Simulation summary

With PBEsol, we obtain for Mn₃Al₈CdSi (No. 8) (middle pair) (remark: doubtful: the cells may be in different spin or electronic states, so their differences needn't come from the stated change) an interaction energy of the pair (negative for attraction) of 0.166 eV.
Calculations on AlPt₁₃Pd₂ (No. 123) (far pair) with HSE06 (remark: doubtful: it includes the strain energy of another functional's geometry) yield an interaction energy of the pair (negative for attraction) of 0.433 eV.
With HSE03, we obtain for Y₄IrSi₇ (No. 63) (far pair) (remark: doubtful: it includes the strain energy of another functional's geometry) an interaction energy of the pair (negative for attraction) of 0.841 eV.
Calculations on Pd₈Te₇Cl (No. 25) (middle pair) with PBEsol (remark: doubtful: the cell's symmetry or starting geometry may have kept it from a lower structure) yield an interaction energy of the pair (negative for attraction) of 0.162 eV.
Calculations on Pt8GaCu7 (C2/m) (close pair) with HSE06 (remark: doubtful: it includes the strain energy of another functional's geometry) yield an interaction energy of the pair (negative for attraction) of 0.006 eV.
Calculations on In7PdSb8 (Cm) (close pair) with PBEsol (remark: doubtful) yield an interaction energy of the pair (negative for attraction) of 0.004 eV.
With HSE06, we obtain for InSn5O3F3Br3 (P1) (middle pair) (remark: doubtful: it includes the strain energy of another functional's geometry) an interaction energy of the pair (negative for attraction) of -0.813 eV.
Calculations on CdPd₈Te₆ (No. 1) (far pair) with PBEsol (remark: doubtful: the reference from which the result counts may be unsound) yield an interaction energy of the pair (negative for attraction) of 0.096 eV.
Calculations on LuIn₈As₉ (No. 8) (close pair) with rev-vdW-DF2 (remark: doubtful: it includes the strain energy of another functional's geometry) yield an interaction energy of the pair (negative for attraction) of -0.032 eV.
With PBE0, we obtain for Pt₃Pd₃S₁₁Cl (No. 12) (middle pair) (remark: doubtful: it includes the strain energy of another functional's geometry) an interaction energy of the pair (negative for attraction) of 0.694 eV.
Calculations on In₇FeSe₈ (No. 8) (far pair) with LDA (remark: doubtful: it includes the strain energy of another functional's geometry) yield an interaction energy of the pair (negative for attraction) of -0.365 eV.
Calculations on Rh₆Sn₆SbS₅ (No. 1) (far pair) with r²SCAN (remark: doubtful) yield an interaction energy of the pair (negative for attraction) of -0.175 eV.
Calculations on Ta₅MoIr₆ (No. 38) (far pair) with HSE12+SOC (remark: doubtful: it includes the strain energy of another functional's geometry) yield an interaction energy of the pair (negative for attraction) of 0.234 eV.
With vdW-DF2, we obtain for YZr₅Ti₆Ir₆ (No. 2) (close pair) (remark: doubtful: it includes the strain energy of another functional's geometry) an interaction energy of the pair (negative for attraction) of -0.068 eV.
Calculations on Ti₇FeIn₄N₄ (No. 164) (middle pair) with rMS-RPBEl (remark: doubtful: it includes the strain energy of another functional's geometry) yield an interaction energy of the pair (negative for attraction) of -0.205 eV.
Calculations on Ta₂PTe₇I₂ (No. 1) (close pair) with LDA (remark: doubtful: it includes the strain energy of another functional's geometry) yield an interaction energy of the pair (negative for attraction) of -0.311 eV.
Calculations on Mg₁₂B₂₃C (No. 12) (close pair) with PET-MAD-S 1.6 (machine-learned potential) yield an interaction energy of the pair (negative for attraction) of 0.636 eV.
Calculations on Mg₃Al₂Cd₁₆Te₂₁ (No. 8) (close pair) with r²SCAN (remark: doubtful: the cell, or its vacuum, may be too small for this result) yield an interaction energy of the pair (negative for attraction) of -0.169 eV.
Calculations on Ca₃Mg₃Pd₅AuGa₆ (No. 12) (close pair) with PBEsol (remark: doubtful) yield an interaction energy of the pair (negative for attraction) of 0.029 eV.
Calculations on ordered Cu₂ZnSnSe₀.₅S₃.₅ (No. 9) (far pair) with PBEsol+D3(BJ) (remark: doubtful: it includes the strain energy of another functional's geometry) yield an interaction energy of the pair (negative for attraction) of -0.011 eV.
Calculations on Nb6CS7 (Pm) (far pair) with MACE-MPA-0 (machine-learned potential) yield an interaction energy of the pair (negative for attraction) of -0.315 eV.
Calculations on Nb₂Sb₁₂Te₂₁ (No. 148) (far pair) with r²SCAN (remark: doubtful: it includes the strain energy of another functional's geometry) yield an interaction energy of the pair (negative for attraction) of -0.134 eV.
Calculations on Ba₁₀Sr₅O₁₃Br₂ (No. 12) (close pair) with MS0 (remark: doubtful: it includes the strain energy of another functional's geometry) yield an interaction energy of the pair (negative for attraction) of -0.496 eV.
Calculations on Ca₅LaAg₄Ga₂ (No. 65) (close pair) with HSE06 (remark: doubtful: it includes the strain energy of another functional's geometry) yield an interaction energy of the pair (negative for attraction) of -0.065 eV.
Calculations on Mg₇CuSi₄ (No. 6) (far pair) with HSE06 (remark: doubtful: it includes the strain energy of another functional's geometry) yield an interaction energy of the pair (negative for attraction) of -0.042 eV.
Calculations on TaTi₇Ru₆Cu₂ (No. 47) (middle pair) with HSE06 (remark: doubtful: it includes the strain energy of another functional's geometry) yield an interaction energy of the pair (negative for attraction) of -0.015 eV.
With HSE06, we obtain for Yb₉Si₁₃Ge₂ (No. 8) (middle pair) (remark: doubtful: it includes the strain energy of another functional's geometry) an interaction energy of the pair (negative for attraction) of 0.022 eV.
Calculations on Na6Np2O7N (P1) (far pair) with MS-B86bl (remark: doubtful: it includes the strain energy of another functional's geometry) yield an interaction energy of the pair (negative for attraction) of 0.012 eV.
With TM, we obtain for WTiMo₂Se₇S (No. 1) (middle pair) (remark: doubtful: it includes the strain energy of another functional's geometry) an interaction energy of the pair (negative for attraction) of 0.065 eV.
Calculations on Sc₂PdPt₈Bi (No. 139) (far pair) with HSE06 (remark: doubtful: it includes the strain energy of another functional's geometry) yield an interaction energy of the pair (negative for attraction) of -0.040 eV.
With r²SCAN, we obtain for Lu₂V₂SeO₇ (No. 1) (middle pair) (remark: doubtful) an interaction energy of the pair (negative for attraction) of -1.466 eV.
Calculations on Pt₁₂HfIn₇ (No. 156) (middle pair) with optB88-vdW (remark: doubtful: it includes the strain energy of another functional's geometry) yield an interaction energy of the pair (negative for attraction) of -0.685 eV.